DFT results

crystal, space group, system, theory, remark, substitutional energy [eV]
InGaAl2N4, P-42m, "zinc on the aluminum site (Zn_Al), 1 in every 8 substituted", DFT-PBEsol, -, 4.13
Ti4C3, R-3m, "Cd substituting for Ti (site 2 of 2), 1 in 16", DFT-PBE, doubtful: it includes the strain energy of another functional's geometry, 2.95
NbWS3Se, P1, "tellurium on the selenium site (Te_Se) (next to 2 Nb and 1 W), 1 in every 4 substituted", r²SCAN+D3(BJ)-ATM, doubtful: it includes the strain energy of another functional's geometry, 0.92
Al2PAs, P-4m2, "germanium on the arsenic site (Ge_As), 1 in every 8 substituted", PET-MAD-S 1.6 (machine-learned potential), -, 2.18
lautite (CuAsS), Pnma, "Si substituting for As, 1 in 8", DFT-PBEsol, -, -0.30
Hf2TiCN2, P3m1, "boron on the carbon site (B_C), 1 in every 4 substituted", DFT-r2SCAN, -, 0.95
Ga3Al2As5, Cm, "silicon on the gallium site (Si_Ga) (site 1 of 3), 1 in every 9 substituted", MS2, doubtful: it includes the strain energy of another functional's geometry, 1.53
HfZrS4, P2/m, "antimony on the hafnium site (Sb_Hf), 1 in every 4 substituted", r²SCAN+D3(BJ), -, 5.31